Simulation summary

ordered Y₂Mg₀.₅Zn₂.₅ (P4/mmm, tetragonal) / r2SCAN meta-GGA / interband ε2 (3 eV): 13 / interband ε2 (5 eV): 5.0
AsN₃Zr₄ (P6₃/mmc, hexagonal) / r2SCAN meta-GGA / interband ε2 (0.5 eV): 80 / interband ε2 (0.75 eV): 73 / interband ε2 (1 eV): 59 / interband ε2 (1.25 eV): 48 / interband ε2 (1.5 eV): 32 / interband ε2 (2 eV): 19
Y3Ni2Al7 (R-3m) / r2SCAN meta-GGA / interband ε2 (3 eV): 18 / interband ε2 (5 eV): 8.7
BaIrO₃ (C2/c, monoclinic) / r2SCAN meta-GGA / interband ε2 (0.5 eV): 20 / interband ε2 (0.75 eV): 11 / interband ε2 (1 eV): 5.6 / interband ε2 (1.25 eV): 2.4 / interband ε2 (1.5 eV): 1.2 / interband ε2 (2 eV): 3.2
CuNi₂Zn₃ (P4/mmm, tetragonal) / r2SCAN meta-GGA / interband ε2 (3 eV): 8.8 / interband ε2 (5 eV): 7.9
Ag2Au3Zn3 (Immm) / r2SCAN meta-GGA / interband ε2 (0.5 eV): 101 / interband ε2 (0.75 eV): 35 / interband ε2 (1 eV): 19 / interband ε2 (1.25 eV): 9.4 / interband ε2 (1.5 eV): 6.2 / interband ε2 (2 eV): 7.6
Ca₇N₂Sn₃ (Cmmm, orthorhombic) / r2SCAN meta-GGA / interband ε2 (0.5 eV): 13 / interband ε2 (0.75 eV): 5.5 / interband ε2 (1 eV): 5.4 / interband ε2 (1.25 eV): 7.7 / interband ε2 (1.5 eV): 16 / interband ε2 (2 eV): 11
MgSnSr (Pnma, orthorhombic) / r2SCAN meta-GGA / interband ε2 (3 eV): 18 / interband ε2 (5 eV): 4.5
LaRhZnSi2 (I-4m2) / r2SCAN meta-GGA / interband ε2 (3 eV): 12 / interband ε2 (5 eV): 9.7
InSc₂Sn (P4/mmm, tetragonal) / r2SCAN meta-GGA / interband ε2 (3 eV): 15 / interband ε2 (5 eV): 9.4
W2FePt (I4/mmm) / r2SCAN meta-GGA / interband ε2 (3 eV): 21 / interband ε2 (5 eV): 12
Ba2Sn4Bi5 (C2/m) / r2SCAN+rVV10 / interband ε2 (3 eV): 11 / interband ε2 (5 eV): 5.2
Ir₂La₂Zn (C2/c, monoclinic) / r2SCAN meta-GGA / interband ε2 (0.5 eV): 76 / interband ε2 (0.75 eV): 40 / interband ε2 (1 eV): 26 / interband ε2 (1.25 eV): 25 / interband ε2 (1.5 eV): 25 / interband ε2 (2 eV): 19
BiO₆PdSr₂ (P2₁/c, monoclinic) / r2SCAN meta-GGA / interband ε2 (0.5 eV): 0.04 / interband ε2 (0.75 eV): 0.03 / interband ε2 (1 eV): 1.9 / interband ε2 (1.25 eV): 11 / interband ε2 (1.5 eV): 9.9 / interband ε2 (2 eV): 5.1
Au₂IrY₃ (P4/mmm, tetragonal) / r2SCAN meta-GGA / interband ε2 (0.5 eV): 68 / interband ε2 (0.75 eV): 33 / interband ε2 (1 eV): 21 / interband ε2 (1.25 eV): 10 / interband ε2 (1.5 eV): 6.5 / interband ε2 (2 eV): 6.8
MgNiSr (Immm, orthorhombic) / r2SCAN meta-GGA / interband ε2 (0.5 eV): 30 / interband ε2 (0.75 eV): 41 / interband ε2 (1 eV): 32 / interband ε2 (1.25 eV): 28 / interband ε2 (1.5 eV): 22 / interband ε2 (2 eV): 15